First-principles data

NbTi$_5$ (Cm) was studied in PBE, where its shortest interatomic distance d$_{min}$ equals 2.729 Å. Within PBEsol, Ba2CaB2O6 (C2/m) is found to have a shortest interatomic distance d$_{min}$ of 1.386 Å. Within PBEsol, W3Mo4 (C2/m) is found to have a shortest interatomic distance d$_{min}$ of 2.712 Å. Within PBE, a (10$\bar{1}$0)-oriented delafossite copper indium oxide surface (5.8 Å slab) (remark: doubtful) is found to have a shortest interatomic distance d$_{min}$ of 1.761 Å.